Ru-Co-Cu compound RuCoCu2 [P4/mmm], (110) face, 8.8 Å thick film | DFT-LDA | electron work function 5.0 eV
Fe3N2 (iron nitride) [Pnma], (001) face, 5.5 Å thick film | HSE06 hybrid DFT (remark: doubtful: the cells may be in different spin or electronic states, so their differences needn't come from the stated change) | electron work function 4.5 eV
La3Ni4Si2 [C2/m], (010) surface, 4.0 Å film | r2SCAN meta-GGA | electron work function 2.8 eV
V3B3C (001) surface [Cmcm], 7.4 Å thick film | DFT (PBEsol) | electron work function 4.6 eV
Ti-Pd-In compound TiPdIn [P6_3/mmc], (10-10) face, 4.0 Å thick film | DFT (PBEsol) | electron work function 4.6 eV
Ti3Se4 (titanium selenide) [C2/m], (110) face, 6.7 Å thick film | DFT (PBEsol) | electron work function 4.6 eV
ScMn2Al5 [I4/mmm], (100) surface, 9.8 Å film | DFT (PBEsol) | electron work function 4.4 eV
Sc2ZrAl5 [I4/mmm], (100) surface, 10.2 Å film | optB88-vdW | electron work function 3.9 eV
Co-Pd compound Co5Pd [P-3m1], (10-10) face, 13.1 Å thick film | HSE06 hybrid DFT (remark: doubtful: the run may have ended in a false, metastable or unconverged electronic or spin state) | electron work function 4.2 eV
Ti6InSb2 (titanium indium antimonide) [P-62m], (10-10) face, 18.8 Å thick film | r2SCAN meta-GGA | electron work function 3.9 eV
Co-Cu compound Co3Cu [P4/mmm], (110) face, 3.5 Å thick film | PBEsol+SOC | electron work function 4.8 eV
rutile MoO2 [P42/mnm], (110) surface, 13.9 Å film | DFT (PBEsol) | electron work function 5.6 eV; vs observed: MoO2 (P21/c): work function = 5.9 eV (photoemission spectroscopy)
Ba-Zn-Al compound BaZn2Al [R-3m], (11-20) face, 6.6 Å thick film | r2SCAN meta-GGA | electron work function 3.2 eV
CaLa2Ni4Ga2 [C2/m], (010) surface, 8.3 Å film | DFT (PBEsol) | electron work function 3.3 eV
LaCoO3 (lanthanum cobalt oxide) [Pnma], (100) face, 8.0 Å thick film | r2SCAN meta-GGA | electron work function 5.1 eV
ordered Zr0.75Ti0.25Te2 [R-3m], two-dimensional crystal, 3 ML | r²SCAN+SOC | electron work function 5.0 eV